Simulation summary

- AuHf$_{4}$GeC$_{2}$ [P$\bar{6}$m2], -3% (0001) biaxial strain: r2SCAN volume per atom 15.5 Å3/atom
- Zr$_{2}$BiScBa$_{2}$O$_{9}$ [Cmmm]: LDA (remark: doubtful) reciprocal of the direction-averaged inverse hole effective mass 1.589 m_0
- Sc4SiGeO10 [I-4m2]: HSE06 theoretical direct gap E$_{g}$,dir 4.652 eV
- yttrium gallium aluminum nitride Y$_{2}$GaAlN$_{4}$ [C2/m]: HSE06 theoretical direct gap E$_{g}$,dir 2.777 eV
- Zn$_{4}$SSe$_{3}$ [Pmc2$_{1}$]: PBEsol volume per atom 21.6 Å3/atom
- P$_{3}$Cl$_{14}$Br [I4/m]: AM05 (remark: doubtful) reciprocal of the direction-averaged inverse hole effective mass 3.849 m_0
- Mo$_{3}$Rh$_{4}$Ni intermetallic [Cmm2]: PET-OMat-S (machine-learned potential) frequency of the lowest Γ-point optical mode (negative values denote imaginary frequencies) 92.73 1/cm
- ZrIr$_{6}$Al intermetallic [P4/mmm]: r2SCAN+SOC average DOS within approximately ±0.2 eV of the Fermi level 0.777 states/eV per atom
- Sn4Hg2S3Te3 [Pm], at 4 GPa: r2SCAN volume per atom 27.5 Å3/atom
- VWIn [P3m1]: MS-PBEl heat of formation 0.22 eV atom⁻¹
- ZrTe [P-6m2], +3% uniaxial strain along [1-100], other dimensions held: HSE06 (remark: doubtful: the average over energy may be far from the value at the Fermi level itself, and can even change the other way) average DOS within approximately ±0.2 eV of the Fermi level 0.113 states/eV per atom
- BaAgNiAl$_{5}$ intermetallic [C2/m], uniaxial strain ∥ [010]: -1.5%: PBEsol volume per atom 18.9 Å3/atom
- B$_{4}$N$_{2}$PSb [Cm], -2% (100) biaxial strain: rev-vdW-DF2 volume per atom 11.2 Å3/atom
- Cs2TlCl5 [I4mm]: r2SCAN0 theoretical energy band gap 4.48 eV
- TiNi$_{4}$Pt$_{5}$ intermetallic [P4/mmm]: r2SCAN (remark: doubtful) heat of formation -0.31 eV atom⁻¹
- Hf$_{3}$Si$_{4}$C$_{2}$Ge$_{5}$ [R3m]: r2SCAN volume per atom 18.9 Å3/atom